DFT results

two-atom system of uncharged He and Cs in free space, lowest electronic state found, spin-unrestricted
functional: scalar-relativistic r2SCAN
⟨S²⟩ value at R = 0.1 Å: 1.28
⟨S²⟩ value at R = 0.125 Å: 1.20
⟨S²⟩ value at R = 0.15 Å: 0.76
⟨S²⟩ value at R = 0.2 Å: 0.75
⟨S²⟩ value at R = 0.25 Å: 0.75
⟨S²⟩ value at R = 0.3 Å: 0.75

two-atom system of uncharged C and Pb in free space, lowest electronic state found, spin-unrestricted
functional: scalar-relativistic r2SCAN
⟨S²⟩ value at R = 1.8 Å: 2.05
⟨S²⟩ value at R = 2 Å: 2.19

an isolated pair of neutral Pt and Hg atoms, lowest electronic state found, spin-unrestricted
functional: scalar-relativistic r2SCAN
⟨S²⟩ value at R = 1.6 Å: 0.00
⟨S²⟩ value at R = 1.8 Å: 0.00
⟨S²⟩ value at R = 2 Å: 0.00
⟨S²⟩ value at R = 2.2 Å: 0.28
⟨S²⟩ value at R = 2.4 Å: 0.56

two-atom system of uncharged O and Re in free space, lowest electronic state found, spin-unrestricted
functional: scalar-relativistic r2SCAN
⟨S²⟩ value at R = 0.2 Å: 0.76
⟨S²⟩ value at R = 0.25 Å: 0.76
⟨S²⟩ value at R = 0.3 Å: 0.77
⟨S²⟩ value at R = 0.35 Å: 0.77
⟨S²⟩ value at R = 0.4 Å: 0.76
⟨S²⟩ value at R = 0.45 Å: 0.76

two-atom system of uncharged Li and Sb in free space, lowest electronic state found, spin-unrestricted
functional: scalar-relativistic r2SCAN
⟨S²⟩ value at R = 1.4 Å: 0.00
⟨S²⟩ value at R = 1.5 Å: 0.00
⟨S²⟩ value at R = 1.6 Å: 2.01
⟨S²⟩ value at R = 1.8 Å: 2.01
⟨S²⟩ value at R = 2 Å: 2.01
⟨S²⟩ value at R = 2.2 Å: 2.01

two-atom system of uncharged Ne and Ba in free space, lowest electronic state found, spin-unrestricted
functional: scalar-relativistic r2SCAN
⟨S²⟩ value at R = 0.2 Å: 0.00
⟨S²⟩ value at R = 0.25 Å: 0.00
⟨S²⟩ value at R = 0.3 Å: 0.00
⟨S²⟩ value at R = 0.4 Å: 2.03
⟨S²⟩ value at R = 0.45 Å: 6.01
⟨S²⟩ value at R = 0.5 Å: 6.01

two-atom system of uncharged Ar and Co in free space, lowest electronic state found, spin-unrestricted
functional: scalar-relativistic r2SCAN
⟨S²⟩ value at R = 0.5 Å: 0.76
⟨S²⟩ value at R = 0.6 Å: 0.75
⟨S²⟩ value at R = 0.7 Å: 0.75
⟨S²⟩ value at R = 0.8 Å: 0.76
⟨S²⟩ value at R = 0.9 Å: 0.76
⟨S²⟩ value at R = 1 Å: 0.75

two-atom system of uncharged K and Ru in free space, lowest electronic state found, spin-unrestricted
functional: scalar-relativistic r2SCAN
⟨S²⟩ value at R = 0.6 Å: 0.75
⟨S²⟩ value at R = 0.7 Å: 0.75
⟨S²⟩ value at R = 0.8 Å: 0.75
⟨S²⟩ value at R = 0.9 Å: 0.76
⟨S²⟩ value at R = 1 Å: 0.75
⟨S²⟩ value at R = 1.1 Å: 0.75

two-atom system of uncharged H and Ne in free space, lowest electronic state found, spin-unrestricted
functional: scalar-relativistic r2SCAN
⟨S²⟩ value at R = 0.25 Å: 0.75
⟨S²⟩ value at R = 0.3 Å: 0.75
⟨S²⟩ value at R = 0.35 Å: 0.75
⟨S²⟩ value at R = 0.4 Å: 0.75
⟨S²⟩ value at R = 0.45 Å: 0.75
⟨S²⟩ value at R = 0.5 Å: 0.75

an isolated pair of neutral C and Xe atoms, lowest electronic state found, spin-unrestricted
functional: scalar-relativistic r2SCAN
⟨S²⟩ value at R = 1.6 Å: 2.02
⟨S²⟩ value at R = 1.8 Å: 2.01
⟨S²⟩ value at R = 2 Å: 2.01
⟨S²⟩ value at R = 2.2 Å: 2.01
⟨S²⟩ value at R = 2.4 Å: 2.01

an isolated pair of neutral Sc and Xe atoms, lowest electronic state found, spin-unrestricted
functional: scalar-relativistic r2SCAN
⟨S²⟩ value at R = 2 Å: 0.84
⟨S²⟩ value at R = 2.2 Å: 1.19
⟨S²⟩ value at R = 2.4 Å: 1.25
⟨S²⟩ value at R = 2.6 Å: 1.28
⟨S²⟩ value at R = 2.8 Å: 1.29
⟨S²⟩ value at R = 3 Å: 1.29

an isolated pair of neutral Co and Ir atoms, lowest electronic state found, spin-unrestricted
functional: scalar-relativistic r2SCAN
⟨S²⟩ value at R = 0.8 Å: 2.12
⟨S²⟩ value at R = 0.9 Å: 2.14
⟨S²⟩ value at R = 1 Å: 2.14
⟨S²⟩ value at R = 1.1 Å: 2.13
⟨S²⟩ value at R = 1.2 Å: 2.00
⟨S²⟩ value at R = 1.3 Å: 2.01